glassy As2Se3, reaction As-Se + HF → As-F + H-Se of one molecule with one As-Se bond, one bond selected for low ETS, r = 2.49 Å, CN(attacked As) = 3 Se, CN(leaving Se) = 2 As, θ(As–Se–As) = 90°
functional: r2SCAN on r2SCAN+rVV10 geometries
remark: not checked against measurements; a learned potential made the glass
pre-reactive complex energy relative to the separated reactants (free molecule and empty glass): -0.19 eV

RhAl (Pm-3m), Mo on Rh's site, rich limits set by the pure elements or spontaneous vacancies, ignoring other compounds
functional: RPBE on r2SCAN geometries
remark: not checked against measurements
heat of solution of bulk molybdenum at the Rh-rich limit: 1.82 eV
heat of solution of bulk molybdenum at the Al-rich limit: 0.23 eV

CH3CH2OH(ads) on Ir(111) at a preadsorbed hfac coverage of 1.9 nm⁻², 1.61 nm² cell, hfac: hexafluoroacetylacetonate
functional: r2SCAN+rVV10//rev-vdW-DF2
remark: the same calculation in rev-vdW-DF2 missed its lab check on clean surfaces
adsorption energy, with more negative values meaning stronger binding: -1.44 eV

gas-phase reaction Fe(CO)4(thf) → Fe(CO)3(thf) + CO, thf: tetrahydrofuran
functional: a collision-limit estimate on PBE0-D3(BJ)
remark: not checked against measurements; a ground state's spin is unsure
upper bound on log10(k∞/s⁻¹) at 200 °C: 8.9
upper bound on log10(k∞/s⁻¹) at 300 °C: 10.8
upper bound on log10(k∞/s⁻¹) at 400 °C: 12.1